1. W₂TaS₄Se₂ (#8): r2SCAN+D3(BJ) unit cell dimension a 12.58 Å, cell parameter along the b axis 3.272 Å, lattice constant c 9.795 Å, calculated density 8.010 g cm⁻³, average distance from each atom to its closest neighbor 2.437 Å, β angle of the conventional unit cell 120.8 °
2. IrFe₆V (#123): DFT (r2SCAN) (remark: doubtful) unit cell dimension a 4.108 Å, lattice constant c 5.879 Å
3. CdI2-type VBr₂ (#164): HSE06+D3 (remark: not the ground state) unit cell dimension a 3.822 Å, lattice constant c 6.302 Å, calculated density 4.389 g cm⁻³, average distance from each atom to its closest neighbor 2.645 Å, mean layer spacing 6.302 Å [experimental value: a = 3.768, c = 6.18 Å (CdI2 type), density = 4.58 g/cm³ (hexagonal)]
4. ordered Zr₂CSi₀.₅Sn₀.₅ (#187): DFT (r2SCAN) unit cell dimension a 3.351 Å, lattice constant c 14.11 Å
5. BiAgSr (#216): DFT (r2SCAN) unit cell dimension a 7.157 Å, calculated density 7.327 g cm⁻³, average distance from each atom to its closest neighbor 3.099 Å, average nearest-neighbor distance around Ag (CN = 8) 3.099 Å
6. CaNaClBr₂ (#63): DFT (r2SCAN) unit cell dimension a 4.140 Å, cell parameter along the b axis 13.42 Å, lattice constant c 10.02 Å
7. W₃Ta₂C₅ (#187), Nb_Ta center, 12.5% Nb-doped: DFT (r2SCAN) unit cell dimension a 2.959 Å, lattice constant c 14.27 Å, average bond length at the dopant site (6 nearest neighbors) 2.266 Å, relative change in mean atomic volume 0.007 %
8. Al6AsSb5 (Pmm2): DFT (r2SCAN) unit cell dimension a 4.308 Å, cell parameter along the b axis 12.95 Å, lattice constant c 6.082 Å
9. CuCa₂Ge₂ (#12), Hf_Ca center (11-fold site), 1-in-12 replacement: DFT (r2SCAN) unit cell dimension a 10.47 Å, cell parameter along the b axis 4.316 Å, lattice constant c 10.45 Å, average bond length at the dopant site (11 nearest neighbors) 2.991 Å, relative change in mean atomic volume -2.178 %
10. Ti2AlO5 (Cmcm): DFT (r2SCAN) unit cell dimension a 3.766 Å, cell parameter along the b axis 9.481 Å, lattice constant c 9.657 Å, calculated density 3.905 g cm⁻³, average distance from each atom to its closest neighbor 1.889 Å, smallest interatomic separation 1.837 Å
11. Mg3CdZn2Se6 (Cm): DFT (r2SCAN) unit cell dimension a 15.39 Å, cell parameter along the b axis 4.156 Å, lattice constant c 9.908 Å
12. Ag₂NiCo₅ (#8), Au_Ag center (next to 2 Ag and 11 Co), 1-in-6 replacement: DFT (PBEsol) unit cell dimension a 9.064 Å, cell parameter along the b axis 2.588 Å, lattice constant c 8.762 Å, average bond length at the dopant site (13 nearest neighbors) 2.673 Å, relative change in mean atomic volume 0.155 %
13. Sr3GeO (Imma), Si substituting for Ge, 1 in 8: DFT (r2SCAN) unit cell dimension a 7.118 Å, cell parameter along the b axis 10.10 Å, lattice constant c 7.156 Å, average bond length at the dopant site (12 nearest neighbors) 3.577 Å, relative change in mean atomic volume -0.048 %
14. cubic Hf₃N₄, Cr_Hf center, 1-in-12 replacement: DFT (r2SCAN) unit cell dimension a 6.697 Å, average bond length at the dopant site (8 nearest neighbors) 2.298 Å, relative change in mean atomic volume -0.438 %
15. BiTeSe₄ (#2), Sn_Bi center, 1-in-6 replacement: rVV10 unit cell dimension a 4.048 Å, cell parameter along the b axis 6.471 Å, lattice constant c 7.001 Å, average bond length at the dopant site (6 nearest neighbors) 2.798 Å, relative change in mean atomic volume -0.596 %
16. Sn2Ge4Te7 (R-3m), Si substituting for Ge (site 2 of 2), 1 in 16: r2SCAN+rVV10 unit cell dimension a 4.178 Å, lattice constant c 73.98 Å, average bond length at the dopant site (3 nearest neighbors) 2.697 Å, relative change in mean atomic volume -0.488 %
17. ordered ZnGa₁.₅In₁.₅ (#12): DFT (PBEsol) unit cell dimension a 6.133 Å, cell parameter along the b axis 16.96 Å, lattice constant c 4.165 Å, calculated density 7.173 g cm⁻³, average distance from each atom to its closest neighbor 2.871 Å, average nearest-neighbor distance around In (CN = 12) 3.075 Å
18. cubic Zr₂C: DFT (r2SCAN) unit cell dimension a 9.428 Å, calculated density 6.164 g cm⁻³, average distance from each atom to its closest neighbor 2.295 Å, smallest interatomic separation 2.295 Å
19. Al₄Ni₃Co (#65), Zn_Al center, 4.17% Zn-doped: DFT (PBEsol) unit cell dimension a 5.692 Å, cell parameter along the b axis 11.48 Å, lattice constant c 2.843 Å, average bond length at the dopant site (8 nearest neighbors) 2.491 Å, relative change in mean atomic volume -0.093 %
20. 1T-TaS₂, Ge_Ta center, 1-in-9 replacement: r2SCAN+D3(BJ) unit cell dimension a 3.404 Å, lattice constant c 5.838 Å, average bond length at the dopant site (6 nearest neighbors) 2.433 Å, relative change in mean atomic volume 0.888 %
21. SrLiP (#129): DFT (r2SCAN) unit cell dimension a 4.369 Å, lattice constant c 6.837 Å
22. In₇P₆As (#160), S_P center (site 6 of 6), 5.56% S-doped: DFT (r2SCAN) unit cell dimension a 4.211 Å, lattice constant c 71.93 Å, average bond length at the dopant site (4 nearest neighbors) 2.649 Å, relative change in mean atomic volume 0.775 %
23. CoMo₂Ti₃ (#123): DFT (r2SCAN) unit cell dimension a 3.096 Å, lattice constant c 9.338 Å, calculated density 7.319 g cm⁻³, average distance from each atom to its closest neighbor 2.674 Å, average nearest-neighbor distance around Ti (CN = 8) 2.686 Å
24. LaMgNO (#26): hybrid DFT (HSE06) unit cell dimension a 3.974 Å, cell parameter along the b axis 6.061 Å, lattice constant c 5.434 Å